Relaxed structures from a DFT study of Mg on In's site next to Se on P's site in InP (F-43m)

They can include metastable forms, forms that only their symmetry keeps from distorting, and reference structures, such as a clean host or a free molecule. Many lattices were held, and may come from another functional. Learned potentials proposed many of the starting structures, and made any amorphous part.

A supercell with the defect (107 In, 1 Mg, 107 P and 1 Se atoms), relaxed in r2SCAN:
216
Lattice="0 0 17.7201 0 17.7203 0 -17.7203 0 0" pbc="T T T"
In -14.767 2.926 0.039
In -8.869 2.956 0.006
In -11.81 5.908 0.001
In -5.92 5.92 0.007
In -14.765 8.864 0.002
In -8.863 8.863 0.003
In -2.956 8.869 0.006
In -17.717 11.823 0.003
In -11.816 11.816 0.003
In -5.908 11.81 0.001
In -8.864 14.765 0.002
In -2.925 14.767 0.04
Mg -17.678 17.678 0.042
In -11.823 17.718 0.003
In -3.033 3.034 0.08
P -16.273 1.455 1.447
P -1.455 16.274 1.447
P -10.339 1.474 1.478
P -4.432 1.455 1.495
P -13.283 4.436 1.478
P -7.383 4.428 1.479
P -1.455 4.433 1.495
P -16.243 7.384 1.478
P -10.336 7.385 1.48
P -4.428 7.383 1.479
P -13.292 10.34 1.48
P -7.385 10.336 1.48
P -1.474 10.339 1.478
P -16.244 13.303 1.476
P -10.34 13.292 1.48
P -4.435 13.284 1.478
P -13.303 16.245 1.476
P -7.384 16.243 1.478
In -14.786 0.027 2.934
In -14.772 11.825 2.948
In -11.825 14.773 2.948
In -0.027 14.786 2.935
In -17.681 2.925 2.953
In -11.815 2.952 2.956
In -5.911 2.951 2.963
In -14.766 5.905 2.954
In -8.86 5.907 2.958
In -2.951 5.911 2.963
In -17.718 8.864 2.955
In -11.817 8.864 2.955
In -5.906 8.86 2.958
In -8.864 11.817 2.955
In -2.952 11.815 2.956
In -5.905 14.766 2.955
In -8.864 17.718 2.955
In -2.925 17.681 2.953
P -13.289 1.475 4.431
P -7.387 1.473 4.434
P -1.476 1.476 4.426
P -16.242 4.436 4.437
P -10.337 4.431 4.432
P -4.429 4.429 4.432
P -13.29 7.384 4.43
P -7.383 7.383 4.432
P -1.473 7.387 4.434
P -16.24 10.34 4.428
P -10.337 10.338 4.431
P -4.43 10.337 4.432
P -13.29 13.291 4.43
P -7.384 13.29 4.431
P -1.475 13.289 4.431
P -16.244 16.245 4.417
P -10.34 16.241 4.428
P -4.435 16.242 4.437
In -5.908 -0.001 5.91
In -2.948 2.948 5.902
In -14.764 2.952 5.905
In -8.861 2.956 5.907
In -11.813 5.909 5.907
In -5.906 5.907 5.906
In 0.001 5.908 5.91
In -14.765 8.864 5.903
In -8.861 8.862 5.905
In -2.955 8.861 5.907
In -17.718 11.816 5.904
In -11.815 11.815 5.905
In -5.909 11.813 5.907
In -14.772 14.773 5.895
In -8.864 14.765 5.903
In -2.952 14.764 5.905
In -17.717 17.717 5.897
In -11.816 17.718 5.904
P -16.242 1.474 7.381
P -10.337 1.476 7.382
P -4.429 1.478 7.382
P -13.288 4.431 7.383
P -7.383 4.431 7.383
P -1.478 4.429 7.382
P -16.24 7.385 7.385
P -10.336 7.384 7.384
P -4.431 7.383 7.383
P -13.289 10.338 7.382
P -7.384 10.336 7.384
P -1.476 10.338 7.383
P -16.24 13.292 7.38
P -10.337 13.289 7.382
P -4.43 13.289 7.383
P -13.292 16.241 7.38
P -7.385 16.241 7.384
P -1.474 16.243 7.381
In -17.714 2.956 8.852
In -11.813 2.956 8.859
In -5.905 2.954 8.855
In -14.762 5.907 8.86
In -8.86 5.906 8.86
In -2.954 5.905 8.855
In -17.718 8.863 8.857
In -11.815 8.862 8.858
In -5.905 8.861 8.86
In -14.765 11.817 8.856
In -8.861 11.815 8.858
In -2.955 11.813 8.859
In -17.718 14.765 8.856
In -11.817 14.765 8.856
In -5.906 14.762 8.86
In -14.765 17.718 8.856
In -8.863 17.718 8.857
In -2.956 17.714 8.851
P -13.286 1.474 10.333
P -7.387 1.481 10.333
P -1.474 1.474 10.326
P -16.241 4.428 10.337
P -10.337 4.431 10.337
P -4.431 4.431 10.336
P -13.288 7.383 10.337
P -7.383 7.384 10.337
P -1.481 7.387 10.333
P -16.24 10.336 10.335
P -10.336 10.336 10.336
P -4.431 10.337 10.337
P -13.29 13.29 10.336
P -7.383 13.288 10.337
P -1.473 13.286 10.333
P -16.242 16.243 10.336
P -10.336 16.24 10.335
P -4.428 16.241 10.337
In -11.81 -0.001 11.812
In -0.002 0.002 11.804
In -2.948 2.948 11.794
In -14.757 2.951 11.809
In -8.865 2.954 11.815
In -17.713 5.92 11.8
In -11.813 5.907 11.813
In -5.908 5.908 11.812
In -14.762 8.86 11.813
In -8.86 8.861 11.814
In -2.954 8.865 11.815
In -11.813 11.813 11.811
In -5.906 11.814 11.813
In 0.001 11.81 11.812
In -14.766 14.766 11.815
In -8.86 14.762 11.813
In -2.951 14.758 11.809
In -5.92 17.713 11.8
P -16.225 1.455 13.287
P -10.338 1.478 13.291
P -4.444 1.49 13.276
P -13.288 4.429 13.291
P -7.384 4.431 13.289
P -1.49 4.444 13.276
P -16.241 7.383 13.292
P -10.337 7.383 13.289
P -4.431 7.384 13.289
P -13.288 10.338 13.289
P -7.383 10.337 13.289
P -1.478 10.339 13.291
P -16.242 13.283 13.285
P -10.337 13.289 13.289
P -4.429 13.289 13.291
P -13.283 16.242 13.284
P -7.383 16.241 13.292
P -1.455 16.225 13.288
In -17.64 3.033 14.686
In -3.033 17.64 14.687
In -11.818 2.948 14.772
In -5.925 2.948 14.772
In -14.757 5.912 14.769
In -8.865 5.905 14.766
In -2.948 5.926 14.772
In -17.714 8.869 14.764
In -11.812 8.861 14.764
In -5.905 8.865 14.766
In -14.764 11.815 14.768
In -8.861 11.813 14.764
In -2.948 11.818 14.772
In -17.681 14.767 14.794
In -11.815 14.764 14.768
In -5.911 14.758 14.769
In -14.767 17.681 14.795
In -8.869 17.714 14.764
P -13.294 1.476 16.244
P -7.394 1.474 16.246
Se -1.475 1.475 16.245
P -10.338 4.429 16.242
P -4.444 4.444 16.23
P -13.286 7.387 16.247
P -7.387 7.388 16.239
P -1.474 7.395 16.246
P -16.242 10.339 16.246
P -10.337 10.338 16.244
P -4.429 10.339 16.242
P -13.289 13.289 16.245
P -7.387 13.286 16.247
P -1.476 13.294 16.244
P -10.339 16.243 16.246
P -16.225 4.433 16.265
P -4.432 16.225 16.265
P -16.273 16.273 16.265
In -5.915 0.002 17.718
In -0.002 5.916 17.718
In -14.786 14.786 17.693

A supercell with the defect (255 In, 1 Mg, 255 P and 1 Se atoms), relaxed in r2SCAN:
512
Lattice="0 0 23.6267 0 23.6271 0 -23.6271 0 0" pbc="T T T"
In -17.721 0 -0.001
In -11.814 0 0
In -5.907 -0.002 0.004
In -2.95 2.95 -0.001
In -20.67 2.953 -0.002
In -14.768 2.953 0
In -8.861 2.954 0.001
In -17.72 5.907 0
In -11.814 5.907 0
In -5.907 5.907 0
In 0.002 5.907 0.004
In -20.673 8.861 0
In -14.767 8.86 0
In -8.861 8.861 0
In -2.954 8.862 0.001
In -17.72 11.814 0
In -11.814 11.814 0
In -5.907 11.814 0
In 0 11.814 0
In -20.674 14.768 -0.001
In -14.767 14.767 0
In -8.86 14.767 0
In -2.953 14.768 0
In -17.722 17.722 -0.002
In -11.814 17.72 0
In -5.907 17.72 0
In 0 17.721 -0.001
In -14.768 20.674 -0.001
In -8.861 20.673 0
In -2.952 20.67 -0.002
P -22.151 1.476 1.475
P -16.243 1.476 1.477
P -10.337 1.476 1.477
P -4.431 1.477 1.477
P -19.196 4.431 1.477
P -13.29 4.43 1.477
P -7.383 4.431 1.476
P -1.477 4.431 1.477
P -22.15 7.385 1.478
P -16.244 7.384 1.477
P -10.337 7.383 1.476
P -4.43 7.383 1.476
P -19.196 10.338 1.477
P -13.29 10.337 1.476
P -7.383 10.337 1.476
P -1.476 10.337 1.477
P -22.151 13.29 1.476
P -16.244 13.29 1.476
P -10.337 13.29 1.476
P -4.43 13.29 1.476
P -19.196 16.244 1.476
P -13.29 16.244 1.476
P -7.383 16.244 1.477
P -1.476 16.243 1.477
P -22.149 19.197 1.475
P -16.244 19.196 1.476
P -10.337 19.196 1.477
P -4.431 19.196 1.477
P -19.197 22.15 1.475
P -7.385 22.15 1.478
P -13.29 22.151 1.476
P -1.476 22.151 1.475
In -20.674 0 2.951
In -14.767 0 2.953
In -8.86 -0.001 2.954
In -2.952 -0.001 2.951
In -17.72 2.953 2.953
In -11.814 2.953 2.953
In -5.906 2.953 2.953
In 0.001 2.952 2.951
In -20.673 5.906 2.953
In -14.767 5.907 2.953
In -8.86 5.907 2.953
In -2.953 5.906 2.953
In -17.72 8.86 2.953
In -11.814 8.86 2.953
In -5.907 8.86 2.953
In 0.001 8.86 2.954
In -20.674 11.814 2.953
In -14.767 11.814 2.953
In -8.86 11.814 2.953
In -2.953 11.814 2.953
In -17.721 14.767 2.953
In -11.814 14.767 2.953
In -5.907 14.767 2.953
In 0 14.767 2.953
In -20.674 17.721 2.952
In -14.767 17.721 2.953
In -8.86 17.72 2.953
In -2.953 17.72 2.953
In -17.721 20.674 2.952
In -11.814 20.674 2.953
In -5.906 20.673 2.953
In 0 20.674 2.951
P -19.197 1.476 4.43
P -13.29 1.476 4.431
P -7.383 1.477 4.431
P -1.477 1.477 4.43
P -22.151 4.431 4.43
P -16.244 4.43 4.431
P -10.337 4.43 4.431
P -4.431 4.431 4.431
P -19.197 7.383 4.431
P -13.29 7.383 4.431
P -7.383 7.383 4.431
P -1.477 7.383 4.431
P -22.151 10.337 4.431
P -16.244 10.337 4.431
P -10.337 10.337 4.43
P -4.43 10.337 4.431
P -19.197 13.29 4.43
P -13.29 13.29 4.43
P -7.383 13.29 4.431
P -1.476 13.29 4.431
P -22.151 16.244 4.43
P -16.244 16.244 4.43
P -10.337 16.244 4.431
P -4.43 16.244 4.431
P -19.196 19.196 4.431
P -13.29 19.197 4.43
P -7.383 19.197 4.431
P -1.476 19.197 4.43
P -22.151 22.151 4.43
P -16.244 22.151 4.43
P -10.337 22.151 4.431
P -4.431 22.151 4.43
In -17.72 0 5.906
In -11.814 0 5.906
In -5.907 -0.001 5.905
In 0 0 5.905
In -20.673 2.954 5.905
In -14.767 2.953 5.906
In -8.86 2.953 5.906
In -2.953 2.953 5.905
In -17.72 5.907 5.906
In -11.814 5.907 5.907
In -5.907 5.907 5.906
In 0.001 5.907 5.905
In -20.673 8.86 5.906
In -14.767 8.86 5.906
In -8.86 8.86 5.906
In -2.953 8.86 5.906
In -17.72 11.814 5.906
In -11.814 11.814 5.907
In -5.907 11.814 5.907
In 0 11.814 5.906
In -20.674 14.767 5.907
In -14.767 14.767 5.907
In -8.86 14.767 5.907
In -2.953 14.767 5.906
In -17.72 17.72 5.906
In -11.814 17.72 5.906
In -5.907 17.72 5.906
In 0 17.72 5.906
In -20.674 20.674 5.905
In -14.767 20.674 5.907
In -8.86 20.673 5.906
In -2.954 20.673 5.905
P -22.15 1.476 7.382
P -16.243 1.476 7.383
P -10.338 1.477 7.383
P -4.431 1.477 7.382
P -19.197 4.43 7.383
P -13.29 4.43 7.383
P -7.383 4.431 7.383
P -1.477 4.431 7.382
P -22.151 7.383 7.383
P -16.244 7.383 7.383
P -10.337 7.383 7.383
P -4.431 7.383 7.383
P -19.197 10.337 7.383
P -13.29 10.337 7.383
P -7.383 10.337 7.383
P -1.477 10.338 7.383
P -22.151 13.289 7.383
P -16.244 13.29 7.383
P -10.337 13.29 7.383
P -4.43 13.29 7.383
P -19.196 16.244 7.383
P -13.29 16.244 7.383
P -7.383 16.244 7.383
P -1.476 16.243 7.383
P -22.15 19.196 7.382
P -16.244 19.196 7.383
P -10.337 19.197 7.383
P -4.43 19.197 7.383
P -19.196 22.151 7.382
P -13.289 22.151 7.383
P -7.383 22.151 7.383
P -1.476 22.15 7.382
In -20.673 -0.001 8.859
In -14.766 -0.001 8.86
In -8.863 -0.002 8.857
In -23.624 2.956 8.856
In -17.719 2.954 8.859
In -11.814 2.953 8.86
In -5.907 2.953 8.856
In -20.671 5.908 8.859
In -14.767 5.907 8.86
In -8.861 5.907 8.86
In -2.953 5.908 8.856
In -17.72 8.861 8.859
In -11.814 8.86 8.86
In -5.907 8.861 8.86
In 0.002 8.863 8.857
In -20.673 11.814 8.86
In -14.767 11.814 8.86
In -8.86 11.814 8.86
In -2.953 11.814 8.86
In -17.72 14.767 8.86
In -11.814 14.767 8.86
In -5.907 14.767 8.86
In 0.001 14.766 8.86
In -20.673 17.72 8.859
In -14.767 17.72 8.86
In -8.861 17.72 8.859
In -2.954 17.719 8.859
In -17.72 20.673 8.859
In -11.814 20.673 8.86
In -5.908 20.671 8.859
In 0.001 20.673 8.859
In -2.956 23.624 8.856
P -19.194 1.475 10.335
P -13.29 1.477 10.337
P -7.387 1.479 10.333
P -1.475 1.476 10.33
P -22.15 4.43 10.337
P -16.244 4.431 10.337
P -10.337 4.431 10.337
P -4.432 4.432 10.335
P -19.196 7.383 10.337
P -13.29 7.383 10.337
P -7.383 7.383 10.337
P -1.479 7.387 10.333
P -22.151 10.337 10.337
P -16.244 10.337 10.337
P -10.337 10.337 10.337
P -4.431 10.337 10.337
P -19.197 13.29 10.337
P -13.29 13.29 10.337
P -7.383 13.29 10.337
P -1.477 13.29 10.337
P -22.15 16.242 10.335
P -16.244 16.244 10.337
P -10.337 16.244 10.337
P -4.43 16.244 10.337
P -19.196 19.196 10.336
P -13.29 19.197 10.337
P -7.383 19.196 10.337
P -1.475 19.195 10.335
P -22.149 22.149 10.337
P -16.242 22.15 10.335
P -4.429 22.15 10.337
P -10.337 22.151 10.337
In -17.716 -0.002 11.813
In -11.815 -0.001 11.813
In -0.001 0.001 11.803
In -20.668 2.954 11.81
In -14.767 2.953 11.814
In -8.864 2.953 11.813
In -2.951 2.951 11.799
In -23.621 5.919 11.801
In -17.72 5.907 11.813
In -11.814 5.907 11.813
In -5.908 5.908 11.812
In -20.671 8.862 11.812
In -14.767 8.86 11.813
In -8.861 8.861 11.813
In -2.953 8.864 11.813
In -17.72 11.814 11.813
In -11.814 11.814 11.813
In -5.907 11.814 11.813
In 0.001 11.815 11.813
In -20.673 14.767 11.814
In -14.767 14.767 11.814
In -8.86 14.767 11.813
In -2.953 14.767 11.814
In -17.72 17.72 11.813
In -11.814 17.72 11.813
In -5.907 17.72 11.813
In 0.002 17.717 11.813
In -20.671 20.671 11.817
In -14.767 20.673 11.814
In -8.862 20.671 11.812
In -2.953 20.668 11.81
In -5.919 23.621 11.801
P -22.133 1.455 13.287
P -16.243 1.477 13.289
P -10.338 1.477 13.29
P -4.443 1.489 13.277
P -19.196 4.43 13.29
P -13.29 4.431 13.289
P -7.385 4.432 13.288
P -1.489 4.443 13.277
P -22.15 7.383 13.29
P -16.244 7.383 13.29
P -10.337 7.383 13.289
P -4.432 7.385 13.288
P -19.197 10.337 13.29
P -13.29 10.337 13.29
P -7.383 10.337 13.289
P -1.477 10.338 13.29
P -22.151 13.29 13.29
P -16.244 13.29 13.29
P -10.337 13.29 13.29
P -4.431 13.29 13.289
P -19.196 16.243 13.289
P -13.29 16.244 13.29
P -7.383 16.244 13.289
P -1.477 16.244 13.289
P -22.15 19.191 13.284
P -16.243 19.196 13.289
P -10.337 19.197 13.29
P -4.43 19.196 13.29
P -7.383 22.15 13.291
P -1.455 22.133 13.287
P -19.191 22.15 13.284
P -13.29 22.151 13.29
In -23.544 3.033 14.687
In -3.032 23.545 14.688
In -14.769 -0.001 14.768
In -17.721 2.95 14.77
In -11.815 2.953 14.767
In -5.921 2.951 14.769
In -20.668 5.91 14.767
In -14.767 5.906 14.767
In -8.864 5.907 14.767
In -2.951 5.921 14.769
In -23.624 8.864 14.764
In -17.719 8.862 14.766
In -11.814 8.86 14.767
In -5.907 8.864 14.767
In -20.673 11.815 14.767
In -14.767 11.814 14.767
In -8.86 11.814 14.767
In -2.953 11.815 14.767
In -17.72 14.768 14.767
In -11.814 14.767 14.767
In -5.906 14.767 14.767
In 0.001 14.769 14.768
In -20.67 17.722 14.768
In -14.768 17.72 14.767
In -8.861 17.719 14.766
In -2.95 17.721 14.77
In -23.59 20.672 14.794
In -17.722 20.671 14.767
In -11.815 20.673 14.767
In -5.91 20.668 14.767
In -20.672 23.59 14.794
In -8.865 23.624 14.764
P -19.197 1.477 16.243
P -13.29 1.477 16.243
P -7.39 1.476 16.245
Se -1.476 1.477 16.243
P -16.244 4.431 16.243
P -10.338 4.431 16.243
P -4.443 4.443 16.231
P -19.195 7.385 16.245
P -13.29 7.383 16.243
P -7.387 7.387 16.241
P -1.475 7.39 16.245
P -22.15 10.338 16.244
P -16.243 10.337 16.244
P -10.338 10.338 16.243
P -4.431 10.338 16.244
P -19.197 13.29 16.244
P -13.29 13.29 16.244
P -7.383 13.29 16.243
P -1.477 13.29 16.243
P -22.151 16.245 16.244
P -16.243 16.243 16.244
P -10.337 16.243 16.244
P -4.431 16.244 16.243
P -19.195 19.195 16.246
P -13.29 19.197 16.244
P -7.385 19.195 16.245
P -1.477 19.197 16.243
P -16.245 22.151 16.244
P -10.338 22.15 16.244
P -22.133 4.433 16.265
P -4.433 22.133 16.265
P -22.178 22.178 16.264
In -11.815 0 17.72
In -5.917 0.001 17.719
In -14.769 2.952 17.721
In -8.865 2.956 17.723
In -17.717 5.907 17.722
In -11.815 5.907 17.721
In -5.919 5.919 17.726
In -0.001 5.917 17.719
In -20.673 8.862 17.721
In -14.766 8.86 17.721
In -8.863 8.863 17.722
In -2.956 8.864 17.723
In -17.72 11.814 17.72
In -11.814 11.814 17.72
In -5.907 11.815 17.721
In 0 11.815 17.72
In -20.674 14.769 17.72
In -14.767 14.767 17.72
In -8.86 14.766 17.721
In -2.952 14.769 17.721
In -23.623 17.728 17.724
In -17.721 17.721 17.72
In -11.814 17.72 17.72
In -5.907 17.717 17.722
In -20.69 20.691 17.697
In -14.769 20.674 17.72
In -8.861 20.673 17.721
In -17.728 23.623 17.724
In -20.672 2.926 17.757
In -3.032 3.033 17.803
In -2.926 20.672 17.757
Mg -23.584 23.584 17.763
P -22.178 1.456 19.169
P -16.245 1.476 19.196
P -10.338 1.476 19.197
P -4.433 1.455 19.214
P -19.191 4.436 19.197
P -13.29 4.431 19.196
P -7.383 4.429 19.197
P -1.455 4.433 19.214
P -22.149 7.383 19.198
P -16.242 7.385 19.197
P -10.337 7.383 19.196
P -4.429 7.383 19.197
P -19.196 10.338 19.197
P -13.289 10.337 19.196
P -7.383 10.337 19.196
P -1.476 10.338 19.197
P -22.151 13.29 19.196
P -16.244 13.29 19.197
P -10.337 13.289 19.196
P -4.43 13.29 19.196
P -19.197 16.245 19.198
P -13.29 16.244 19.197
P -7.385 16.242 19.197
P -1.476 16.245 19.196
P -22.15 19.206 19.197
P -16.245 19.197 19.198
P -10.338 19.197 19.197
P -4.436 19.191 19.197
P -7.383 22.149 19.198
P -19.206 22.15 19.197
P -13.29 22.151 19.196
P -1.455 22.178 19.169
In -20.69 0.023 20.657
In -14.769 0 20.673
In -8.861 -0.001 20.674
In -23.59 2.926 20.675
In -17.722 2.953 20.676
In -11.815 2.954 20.674
In -5.91 2.953 20.68
In -20.671 5.903 20.676
In -14.767 5.907 20.674
In -8.861 5.908 20.676
In -2.953 5.91 20.68
In -17.72 8.861 20.674
In -11.814 8.86 20.674
In -5.908 8.862 20.676
In 0.001 8.862 20.674
In -20.674 11.815 20.673
In -14.767 11.814 20.673
In -8.86 11.814 20.674
In -2.954 11.815 20.674
In -17.721 14.768 20.673
In -11.814 14.767 20.673
In -5.906 14.767 20.674
In 0 14.769 20.674
In -20.678 17.727 20.669
In -14.768 17.721 20.673
In -8.861 17.72 20.674
In -2.952 17.722 20.677
In -17.727 20.678 20.669
In -11.815 20.674 20.673
In -5.903 20.671 20.676
In -0.022 20.691 20.657
In -2.925 23.59 20.675
P -1.477 1.477 22.15
P -22.149 16.245 22.15
P -19.197 19.197 22.15
P -16.245 22.15 22.15
P -22.15 22.15 22.141
P -19.195 1.474 22.152
P -13.29 1.476 22.15
P -7.385 1.475 22.153
P -22.15 4.436 22.156
P -16.243 4.431 22.151
P -10.337 4.431 22.15
P -4.43 4.43 22.151
P -19.196 7.384 22.151
P -13.29 7.383 22.15
P -7.383 7.383 22.151
P -1.475 7.385 22.152
P -22.15 10.338 22.151
P -16.244 10.338 22.151
P -10.337 10.337 22.15
P -4.43 10.337 22.15
P -19.196 13.29 22.151
P -13.29 13.29 22.15
P -7.383 13.29 22.15
P -1.476 13.29 22.15
P -16.244 16.244 22.151
P -10.337 16.244 22.151
P -4.431 16.243 22.151
P -13.29 19.196 22.151
P -7.384 19.196 22.151
P -1.474 19.196 22.151
P -10.338 22.151 22.151
P -4.435 22.15 22.156
In -20.678 20.678 23.62
In -23.623 23.623 23.619
